Simulation summary

## Al substituting for one Ni atom at a depth of 0.7 Å in Si-terminated NiSi2(111)
r2SCAN+rVV10 on rescaled rev-vdW-DF2 geometries results
remark: the same calculation in rev-vdW-DF2 missed its lab check on pure metals; reference state: metastable, as a structure with a displaced host atom lies lower
segregation energy ΔE_seg referenced to a like site 3.8 Å beneath the surface (negative values favour this site): -1.29 eV

## W replacing one Ni atom in the topmost atomic layer of the Ni-terminated (100) surface of δ-Ni2Si, lattice constants ordered b < a < c
rev-vdW-DF2 results
remark: this method missed its lab check on pure metals; run without spin, though it may be magnetic
segregation energy ΔE_seg referenced to a like site 4.4 Å beneath the surface (negative values favour this site): 1.04 eV

## Ru [P63/mmc, hexagonal], Al solute atom at an Ru lattice site, coherent TB on (10-11),
RPBE on r2SCAN geometries results
remark: not checked against measurements
E_seg at the tighter in-plane site of the fault, negative for binding: -0.385 eV

## Mo [Im-3m], Zr on Mo's site at the top of the slip by 1/2[1-11] on (110)
PBEsol on r2SCAN geometries results
remark: not checked against measurements
segregation energy at the site closest to the fault plane (negative = bound): -0.235 eV

## InN [P63mc], Ca on In's site at the I2 stacking fault on (0001), charge -1
PBEsol on r2SCAN geometries results
remark: not checked against measurements
dopant segregation energy at the site closest to the fault plane, taken from the side of the polar fault with the lower dopant energy, negative values meaning segregation is favored: 0.130 eV
dopant segregation energy at the most favorable site near the fault, taken from the side of the polar fault with the lower dopant energy, negative values meaning segregation is favored: 0.058 eV

## Ag [Fm-3m, cubic], Te_Ag at the (111) intrinsic stacking fault
PBEsol on rescaled r2SCAN geometries (VASP) results
remark: not checked against measurements
segregation energy at the site closest to the fault plane (negative = bound): -0.096 eV

## Ir [Fm-3m, cubic], substitutional Sb on the Ir site at the maximum of the generalized stacking fault energy (GSFE) curve for 1/6[11-2] slip on the (111) plane
r2SCAN results
remark: not checked against measurements
segregation energy at the site closest to the fault plane (negative = bound): -0.377 eV
change in fault energy per 1% of sites, estimated for a dilute random solid solution: -22.6 mJ/m²

## CdTe [F-43m, cubic], Ag_Cd at the (111) intrinsic stacking fault, q = -1
r2SCAN results
remark: not checked against measurements
dopant segregation energy at the site closest to the fault plane, taken from the side of the polar fault with the lower dopant energy, negative values meaning segregation is favored: 0.022 eV
dopant segregation energy at the most favorable site near the fault, taken from the side of the polar fault with the lower dopant energy, negative values meaning segregation is favored: 0.008 eV

## AlAs [F-43m, cubic], germanium on an arsenic site at an antiphase domain boundary lying on (110), translated along the interface relative to the ideal geometry, total charge -1
PBEsol on r2SCAN geometries results
remark: not checked against measurements; the reference site may not be converged
segregation energy at the site closest to the fault plane (negative = bound): -0.453 eV

## SiC [F-43m, cubic], B_C at the (111) intrinsic stacking fault, q = -1
HSE06 on r2SCAN geometries results
remark: not checked against measurements
dopant segregation energy at the site closest to the fault plane, taken from the side of the polar fault with the lower dopant energy, negative values meaning segregation is favored: 0.068 eV
dopant segregation energy at the most favorable site near the fault, taken from the side of the polar fault with the lower dopant energy, negative values meaning segregation is favored: -0.036 eV

## P substituting for one Ta atom at a depth of 3.3 Å in Si-terminated TaSi2(10-12), phosphorus relaxes away from the ideal site
RPBE on rescaled rev-vdW-DF2 geometries results
remark: the same calculation in rev-vdW-DF2 missed its lab check on pure metals; metastable, as a structure with a displaced host atom lies lower; reference state: metastable, as a structure with a displaced host atom lies lower
segregation energy ΔE_seg referenced to a like site 4.2 Å beneath the surface (negative values favour this site): -0.48 eV

## ZnTe [F-43m, cubic], Al_Zn at the (111) intrinsic stacking fault, q = +1
HSE06 on r2SCAN geometries results
remark: not checked against measurements
dopant segregation energy at the site closest to the fault plane, taken from the side of the polar fault with the lower dopant energy, negative values meaning segregation is favored: 0.002 eV

## InP [F-43m], N on P's site at the antiphase boundary on (110), after sliding sideways from the ideal structure, charge 0
HSE06 on r2SCAN geometries results
remark: not checked against measurements; the reference site may not be converged
segregation energy at the site closest to the fault plane (negative = bound): 0.084 eV
E_seg at the most stable site near the fault, negative for binding: -0.180 eV

## Ge [Fd-3m], Ti on Ge's site at the coherent twin boundary on (111), charge 0
PBEsol on rescaled r2SCAN geometries (VASP) results
remark: not checked against measurements
segregation energy at the site closest to the fault plane (negative = bound): -0.131 eV

## F in place of one Ti atom 2.2 Å below the TiN(100) surface, fluorine relaxes away from the ideal site
r2SCAN+rVV10 on rescaled rev-vdW-DF2 geometries results
remark: the same calculation in rev-vdW-DF2 missed its lab check on pure metals; metastable, as a structure with a displaced host atom lies lower; reference state: run without spin, though it may be magnetic
segregation energy ΔE_seg referenced to a like site 4.2 Å beneath the surface (negative values favour this site): -0.82 eV

## InAs [F-43m], interstitial Li at the antiphase boundary on (110), after sliding sideways from the ideal structure, charge +1
HSE06 on r2SCAN geometries results
remark: not checked against measurements
E_seg at the most favorable fault site, negative for attraction to the fault: 0.146 eV
E_seg at the most stable site near the fault, negative for binding: -0.031 eV

## Rh [Fm-3m, cubic], Zr_Rh at the (111) intrinsic stacking fault
r2SCAN results
remark: not checked against measurements
segregation energy at the site closest to the fault plane (negative = bound): -0.219 eV

## Hf in place of one Si atom 2.7 Å below the Si-terminated IrSi(011) surface, axes b < a < c
BEEF-vdW on rescaled rev-vdW-DF2 geometries results
remark: the same calculation in rev-vdW-DF2 missed its lab check on pure metals; a whole plane shifted sideways, so it may depend on the slab's size; reference state: a whole plane shifted sideways, so it may depend on the slab's size
segregation energy ΔE_seg referenced to a like site 4.5 Å beneath the surface (negative values favour this site): -0.61 eV

## WSi2 [I4/mmm, tetragonal], Ga replacing W at a stacking fault with (110) fault plane, R = 1/4[1-11]
RPBE on r2SCAN geometries results
remark: not checked against measurements
segregation energy at the site closest to the fault plane (negative = bound): -0.048 eV
E_seg at the most stable site near the fault, negative for binding: -0.298 eV

## Au [Fm-3m], V on Au's site at the intrinsic stacking fault on (111)
PBEsol on r2SCAN geometries results
remark: not checked against measurements
segregation energy at the site closest to the fault plane (negative = bound): 0.078 eV
E_seg at the most stable site near the fault, negative for binding: 0.004 eV

## GaAs [F-43m, cubic], sulfur on an arsenic site at an antiphase domain boundary lying on (110), translated along the interface relative to the ideal geometry, total charge +1
r2SCAN (VASP) results
remark: not checked against measurements; the reference site may not be converged
segregation energy at the site closest to the fault plane (negative = bound): 0.458 eV
E_seg at the most stable site near the fault, negative for binding: -0.076 eV

## GaSb [F-43m, cubic], tin on a gallium site at an antiphase domain boundary lying on (110), q = +1
PBEsol on rescaled r2SCAN geometries (VASP) results
remark: not checked against measurements
segregation energy at the site closest to the fault plane (negative = bound): -0.165 eV

## Cu [Fm-3m, cubic], interstitial H atom at an intrinsic stacking fault (ISF) on (111)
PBEsol on r2SCAN geometries results
remark: not checked against measurements
E_seg at the most favorable fault site, negative for attraction to the fault: -0.053 eV

## Sn in place of one Si atom 3.0 Å below the Co/Si-terminated CoSi(100) surface
rev-vdW-DF2 results
remark: this method missed its lab check on pure metals
segregation energy ΔE_seg referenced to a like site 4.4 Å beneath the surface (negative values favour this site): -0.11 eV